Computed values

Compound & Symmetry & Case & Method & Isomer shift at Sb nuclei (InSb standard) [mm/s] & Sb quadrupole interaction eQV_zz [mm/s] & Electric field gradient V_zz at Sb [×10²¹ V/m²] & Asymmetry parameter η of the Sb EFG tensor \\
\hline
strontium copper antimonide SrCu2Sb2 & C2/m, no. 12 & Sb-121 Moessbauer spectrometry & r2SCAN & 0.61 & -13.26 & 30.3 & 0.26 \\